Simulation summary

LDA run on Bi2Ga2Te3S3 (Pm), at the lattice parameters of Bi2In2Te3S3 (remark: doubtful: the gap is so narrow that the bands may be crossed or inverted) finished: calculated direct band gap = 0.313 eV
PET-OMat-S (machine-learned potential) run on Nb3VMoC5 (Cm) finished: lowest q = 0 optical phonon frequency ν_opt (minus sign if imaginary) = 73.68 1/cm
GAM run on selenium dioxide (Pmc21), (010)-plane biaxial strain: +1% finished: hole effective mass mh* harmonically averaged over directions = 1.943 m0, median optical excitation energy = 6.908 eV
r2SCAN+D3(BJ)-ATM run on C4H5N3O2 (P1), under 6 GPa pressure finished: hole effective mass mh* harmonically averaged over directions = 1.436 m0
LDA+SOC run on PdSn6 (P4/mmm) finished: cell volume per atom = 24.1 Å³ per atom
r2SCAN+D3(BJ) run on Ga4Al4Se7S (P3m1) finished: cell volume per atom = 24.3 Å³ per atom
r2SCAN run on chalcopyrite zinc tin phosphide (I-42d), (001)-plane biaxial strain: -2% finished: median optical excitation energy = 4.399 eV, total energy per atom referenced to zero strain = 7.039 meV/atom, mean in-plane stress (negative in compression) = -2.510 GPa
PBEsol+DMFT run on Nb3W6Ta2Mo (Immm) finished: calculated band gap = 0.00 eV
HISS+SOC run on SnAu2SbBi2 (Cm), under 3 GPa pressure (remark: doubtful: the k-mesh, or the interpolation on it, may be too coarse) finished: density of states within about 0.2 eV of the Fermi energy = 0.334 states/eV per atom
r2SCAN run on CuSbF6 (R-3) finished: magnetization M = 0.01 μB/atom
PBEsol run on TaV2Ni6Mg3 (Cmmm) finished: density of states within about 0.4 eV of the Fermi energy = 0.776 states/eV per atom, GH = 59.59 GPa, isotropic Young's modulus in the Voigt–Reuss–Hill (VRH) scheme = 156.0 GPa, Poisson's ratio (Hill) = 0.309, longitudinal wave velocity of the polycrystalline aggregate = 5.333 km/s, aggregate shear-wave velocity VS = 2.802 km/s
AM05 run on Rb3NbO4 (I-42m) finished: me* = 0.59 m0
WC run on FeIn (P6/mmm), ferromagnetic alignment finished: density of states within about 0.2 eV of the Fermi energy = 0.729 states/eV per atom, spin polarisation near the Fermi level = -40.93 %, largest single-site spin moment (m_max) = 2.125 μ_B
r2SCAN+rVV10 run on VNi5 (C2/m), at the lattice parameters of TiNi5 finished: density of states within about 0.2 eV of the Fermi energy = 1.051 states/eV per atom
PET-OMAD-S (machine-learned potential) run on Pd5GeP (P4/mmm) finished: lowest q = 0 optical phonon frequency ν_opt (minus sign if imaginary) = 77.54 1/cm
r2SCAN run on ErAuCu4 (F-43m) finished: magnetization M = 0.48 μB/atom
M06-2X run on cesium tin bromide (P4/mbm), (001)-plane biaxial strain: +3% finished: calculated direct band gap = 3.343 eV
revTPSS run on Mg2Ni (Fm-3m) (remark: doubtful: it includes the strain energy of another functional's geometry) finished: energy difference ΔE with respect to the P6222 phase = 280.2 meV/atom
PBEsol+DMFT run on TiTaFeCo (F-43m), (001) in-plane biaxial strain of -3%, no out-of-plane cell relaxation finished: maximum dynamically screened moment of a d shell in the paramagnetic state = 0.480 μ_B, maximum short-time (τ = 0) d-shell moment = 1.700 μ_B, ratio of the quasiparticle effective mass to the band mass = 1.585
PBEsol run on Ag5Pd3 (P2/m), at the lattice parameters of Ag5Cu3 finished: calculated band gap = 0.00 eV
r2SCAN run on AuCu2GaS4 (I-42m), -2% biaxial strain in the (001) plane finished: optical reflectance for 589 nm light = 2.541 %, n at 589 nm = 1.057, k (589 nm) = 0.327, n at 193 nm = 2.136, k (193 nm) = 1.381
PBEsol run on 1T-zirconium ditelluride, applied [11-20]–[1-100] shear of +3.6% finished: density of states within about 0.2 eV of the Fermi energy = 0.321 states/eV per atom, mean magnitude of the group velocity on the Fermi surface = 4.614 10⁵ m/s
DSH run on dry ice (carbon dioxide), +3% strain along [110], no Poisson relaxation finished: calculated direct band gap = 12.35 eV
PBEsol run on Cs2CdAsH (P21/m) finished: cell volume per atom = 33.2 Å³ per atom
r2SCAN run on In3BN2As2 (Cm) finished: calculated band gap = 0.00 eV
HSE06 run on Rb2AuBr7 (I4/mmm) finished: calculated direct band gap = 2.222 eV, hole effective mass mh* harmonically averaged over directions = 0.779 m0
BLYP run on 15R-SiC (R3m) finished: hole effective mass mh* harmonically averaged over directions = 0.635 m0 [expt.: SiC (phase not stated): hole mass 1 m_e (mean value)]
PBEsol run on TaTiCo3Cu (R3m) finished: cell volume per atom = 12.2 Å³ per atom
HISS run on Mn4NiC2As (P-6m2) finished: density of states within about 0.2 eV of the Fermi energy = 0.361 states/eV per atom, spin polarisation near the Fermi level = -25.89 %, largest single-site spin moment (m_max) = 3.043 μ_B
PET-MAD-S 1.6 (machine-learned potential) run on ordered AlP0.5As0.5 (P4/mmm) (remark: without LO-TO splitting) finished: maximum zone-center phonon frequency (no LO-TO splitting) = 282 1/cm
HSE06 run on BaMg2Ge2 (I4/mmm) finished: calculated band gap = 0.00 eV
PBEsol run on Mn4Fe2PbGa (P-4m2) (remark: not the ground state; doubtful: the cells may be in different spin or electronic states, so their differences needn't come from the stated change) finished: ΔEf = 0.23 eV atom⁻¹